Simulation summary

With rev-vdW-DF2, we obtain for CoNiSi4 (space group R-3m) (+3% uniaxial strain along [0001], other dimensions held) a density of electronic states g(E) within roughly 0.2 eV on either side of the Fermi level of 0.208 states/eV per atom, a strain energy of 9.227 meV/atom and an applied uniaxial stress (σ > 0 for tension) of 7.375 GPa.

Calculations on wurtzite CdSe (space group P63mc) with GGA-PBEsol yield a Debye temperature ΘD from the average sound velocity of 175.1 K. In the lab, it shows a Debye temperature of 181 K.

Calculations on LiMg2 (space group P-3m1) with DFT-LDA yield a cell volume per atom of 21 Å3/atom.

Calculations on CuSnO2 (space group P4mm, No. 99) with rVV10 yield a cell volume per atom of 16 Å3/atom.